{"compound": "AgScO2", "space_group": "P4/mmm", "method": "r²SCAN+D3(BJ)", "mean Fermi velocity [10⁵ m/s]": 2.127}
{"compound": "CuTlO2", "space_group": "P4/mmm", "system": "at 12 GPa, started as P4/mmm", "method": "PW91", "mean Fermi velocity [10⁵ m/s]": 5.578}
{"compound": "B1 CdSe", "method": "DFT (PBEsol)", "mean Fermi velocity [10⁵ m/s]": 4.424, "shear modulus (Hill average) [GPa]": 30.72, "Young's modulus (Hill average) [GPa]": 80.72, "elastic constant C11 [GPa]": 125.3, "elastic constant C12 [GPa]": 45.76, "elastic constant C44 [GPa]": 25.82, "experiment": "CdSe (P63mc): shear modulus 15 GPa (polycrystal, 298 K), Young's modulus 41 GPa (polycrystal, 298 K)"}
{"compound": "rock salt AgF", "system": "-1.2% axial strain in the [001] direction", "method": "TPSS", "mean Fermi velocity [10⁵ m/s]": 2.200}
{"compound": "hafnium molybdenum nitride (HfMoN2)", "space_group": "#164", "system": "+2.25% axial strain in the [1-100] direction", "method": "optB88-vdW", "remark": "doubtful", "mean Fermi velocity [10⁵ m/s]": 3.251}
{"compound": "AuCu3-type Tl3Y", "method": "DFT (PBE)", "remark": "doubtful", "mean Fermi velocity [10⁵ m/s]": 7.334}
{"compound": "bcc Ag", "method": "PW91", "mean Fermi velocity [10⁵ m/s]": 13.72}
{"compound": "Mn2OS", "space_group": "#187", "system": "10 GPa", "method": "AM05", "remark": "doubtful", "mean Fermi velocity [10⁵ m/s]": 2.782}
{"compound": "Nb-Ag compound NbAg", "space_group": "#65", "system": "at the lattice parameters of MoAg", "method": "optB88-vdW", "remark": "doubtful", "mean Fermi velocity [10⁵ m/s]": 5.632}
{"compound": "Mg-Pb compound MgPb", "space_group": "#187", "method": "PBE+D3(BJ)+SOC", "remark": "doubtful", "mean Fermi velocity [10⁵ m/s]": 10.71}
{"compound": "W", "method": "DFT (PBE)", "mean Fermi velocity [10⁵ m/s]": 7.877}
{"compound": "tungsten nitride (WN)", "space_group": "#186", "method": "PW91", "remark": "doubtful", "mean Fermi velocity [10⁵ m/s]": 3.877}